Simulation summary

At the optB86b-vdW level, BaSrFeBiO6 (F-43m) (at 8 GPa) (remark: not the ground state) shows a maximum local spin moment of 2.364 Bohr magnetons. At the PBE0@PBE level, LiC (No. 71) shows a computed Eg (direct) of 5.365 eV. According to DFT-PBEsol, Mn2PtPd5 (No. 123) ((110) biaxial strain, ε = -1.6%) has a magnetic moment of 1.06 Bohr magnetons per atom. According to DFT (LDA), Fe2CoNi (P4/mmm) (-0.5% uniaxial strain along [001]) has a DOS within ~0.2 eV of EF of 1.143 states/eV per atom, a Fermi-surface average of vF of 2.443 10⁵ m/s, a spin polarisation near the Fermi level of -73.86 %, a maximum local spin moment of 2.585 Bohr magnetons, a strain energy per atom of 0.122 meV per atom and a uniaxial stress (tension positive) of -0.823 GPa. At the DFT-r2SCAN level, KCuH3 (No. 140) (under uniaxial strain of +2.4% in the [110] direction) (remark: doubtful: the cells may differ in a second way, such as a distortion that only some of them made, so their differences needn't come from the stated change; without LO-TO splitting) shows a highest Γ-point phonon frequency of 1653 cm^-1. According to MACE-MPA-0 (machine-learned potential), zinc-blende CuCl (No. 216) (under uniaxial strain of -1% in the [001] direction) has a strain energy per atom of 0.102 meV per atom and a uniaxial stress (tension positive) of -0.153 GPa. According to MACE-MPA-0 (machine-learned potential), Be12Ti (No. 139) ((100) biaxial strain, ε = +0.75%) has a strain energy per atom of 1.036 meV per atom and a mean biaxial stress (tension positive) of 2.560 GPa. At the rev-vdW-DF2 level, GeVCSn (No. 156) shows a DOS within ~0.2 eV of EF of 0.576 states/eV per atom.